Simulation summary

We ran r²SCAN+rVV10 on orthorhombic PdGeS in #29 and found that its cell volume per atom is 17 Å³/atom. When tetragonal La$_{2}$ScSi$_{2}$ in #127 is calculated with r2SCAN, the cell volume per atom is 26 Å³/atom. We ran r2SCAN on orthorhombic Hf$_{3}$NiN in #63 and found that its cell volume per atom is 15 Å³/atom. We ran r²SCAN+rVV10 on rhombohedral Sr$_{2}$Rh$_{3}$Zn in #166 and found that its cell volume per atom is 19 Å³/atom. We ran HSE06 on monoclinic ScSbS$_{3}$ in #11 and found that its cell volume per atom is 25 Å³/atom. When Hf36NiSi17C18 in P-6m2 is calculated with r2SCAN, the cell volume per atom is 15 Å³/atom. We ran r2SCAN on tetragonal V$_{2}$Si in #140 and found that its cell volume per atom is 13 Å³/atom. We ran HSE06+D3 on BiScTe3 in R3m and found that its cell volume per atom is 30 Å³/atom.